Computed values

formula	case	theory	result
gaseous WCl4(OH)⁻	triplet, anion of: tetrachloro(hydroxo)tungsten	ωB97X-D3(BJ)	highest chlorine atomic spin population (Hirshfeld) 0.12; Hirshfeld fragment spin population ρ$_{spin}$ of the hydroxo ligand 0.05
gaseous TaCl4(OEt)⁻	doublet, anion of: tetrachloro(ethoxo)tantalum	ωB97X-D3(BJ)	highest chlorine atomic spin population (Hirshfeld) 0.06; Hirshfeld spin population on the ethoxy ligand 0.00
gaseous TaCl4(OPh)⁻	doublet, anion of: tetrachloro(phenoxo)tantalum	ωB97X-D3(BJ)	highest chlorine atomic spin population (Hirshfeld) 0.06; Hirshfeld spin population on the phenoxo ligand 0.00
gaseous WCl5(NHMe2)	name: pentachloro(dimethylamine)tungsten	ωB97X-D3(BJ)	highest chlorine atomic spin population (Hirshfeld) 0.08; Hirshfeld spin population on the dimethylamine ligand 0.02